* monoclinic HfO2 (P21/c), Si on Hf's site next to Sn on Hf's site, in its lowest form at each charge: DD-r²SCAN (remark: not checked against measurements) relaxation volume ΔV_rel of the 0 charge state 2.5 Å^3, dE_f/dε for biaxial strain in the (001) plane, tension positive, q = 0 208 meV/%, ∂E_form/∂ε for [100] uniaxial loading with free lateral relaxation, tensile strain positive, charge 0 42 meV/%